Computed values

## rhombohedral CaCs2P2O6 (#166)
DFT (r2SCAN) results
electronic band gap at the r2SCAN level without SOC: 5.71 eV

## Bi2GeSe4 (R-3m)
DFT (r2SCAN) results
electronic band gap at the r2SCAN level without SOC: 0.69 eV

## trigonal NbHfInO6 (#163)
DFT (r2SCAN) results
electronic band gap at the r2SCAN level without SOC: 3.24 eV

## monoclinic AlBaCl5 (#15)
DFT (r2SCAN) results
electronic band gap at the r2SCAN level without SOC: 5.39 eV

## orthorhombic H8O8P2 (#56)
DFT (r2SCAN) results
electronic band gap at the r2SCAN level without SOC: 6.45 eV

## calciborite (calcium metaborate) (#56)
DFT (r2SCAN) results
electronic band gap at the r2SCAN level without SOC: 6.69 eV

## monoclinic ordered Na0.5Li0.5Al2SiO6H (#5)
DFT (r2SCAN) results
electronic band gap at the r2SCAN level without SOC: 6.15 eV

## orthorhombic ordered Na0.75Li0.25H (#65)
DFT (r2SCAN) results
electronic band gap at the r2SCAN level without SOC: 4.29 eV

## Ca[B(OH)4]2 (P-1)
DFT (r2SCAN) results
electronic band gap at the r2SCAN level without SOC: 5.96 eV

## LiMgHgBi (F-43m)
DFT (r2SCAN) results
electronic band gap at the r2SCAN level without SOC: 0.23 eV

## NH4CdCl3-type rubidium tin triiodide
DFT (r2SCAN) results
electronic band gap at the r2SCAN level without SOC: 2.24 eV

## Rb2KHTe (P4/mmm)
DFT (r2SCAN) results
electronic band gap at the r2SCAN level without SOC: 2.91 eV